Computed values

Compound  Space group  Case  measured  Method  Remark  Result
Al3P2As  P3m1  -  -  DFT-PBEsol  -  atomic volume 21 Å³ per atom
In4BP4As  Imm2  -  -  DFT (LDA)  without LO-TO splitting  highest optical phonon frequency at Γ 512 cm^-1
Al₄P₂AsSb  Cm  uniaxial strain ε = +3% along [010]  -  PBE0@PBE  -  computed bandgap energy 2.1 eV
rock-salt GeSe  -  -  -  DFT-r2SCAN  -  longitudinal sound velocity vl (polycrystalline) 4.754 km s⁻¹; vt (polycrystal) 2.926 km s⁻¹; Debye temperature ΘD from the average sound velocity 342.2 K
Zn₃HgSe₂Te₂  P3m1  -  -  DFT-PBE  without LO-TO splitting  highest optical phonon frequency at Γ 205 cm^-1
monoclinic GaAlO3  C2/m  -2% biaxial strain in the (001) plane  -  vdW-DF2  -  CBM effective mass 0.34 mₑ
CuSe  P4/nmm  -  CuSe (klockmannite (α), P63/mmc): density 5.99 g/cm³  PBE+D3(BJ)  -  density 6.568 g/cm^3; mean nearest-neighbour (NN) spacing 2.425 Å; lattice constant a 3.709 Å; c-axis lattice parameter 5.238 Å; shortest interatomic distance involving Cu 2.425 Å
orthorhombic LaBO₃  -  3 GPa  -  DFT-PBEsol  -  computed bandgap energy 4.9 eV
SnGaMn₆  P6̄m2  -  -  DFT-PBEsol  -  enthalpy of formation 0.1 eV/atom
spinel Rh₂MgO₄  -  -  -  DFT-HSE06  -  computed Eg (direct) 3.203 eV
Si₂C₃  I4̄m2  uniaxial strain ε = -2.4% along [001]  -  DFT-PBEsol  doubtful  harmonic average of the effective mass of holes over crystal directions 0.655 mₑ
LiSbSe2  Cm  -  -  DFT-PBE  -  enthalpy of formation -0.6 eV/atom
CuAu-ordered Al₀.₅Ga₀.₅N  P4̄m2  +1% biaxial strain parallel to (001)  -  DFT-PBEsol  -  computed bandgap energy 2.7 eV
ReMoO6  P4mm  -  -  PET-MAD-S 1.6 (machine-learned potential)  -  second-order elastic constant C44 60.35 GPa; Poisson's ratio νH in the Hill approximation 0.278; longitudinal sound velocity vl (polycrystalline) 6.929 km s⁻¹; vt (polycrystal) 3.840 km s⁻¹; Debye temperature ΘD from the average sound velocity 535.3 K
IrRuNa₄O₆  C2  4 GPa  -  PBE0@PBE  -  net magnetic moment μ 0.2 μB/atom
ThCN  C2/m  +2% biaxial strain parallel to (100)  -  DFT-PBEsol  -  computed Eg (direct) 2.087 eV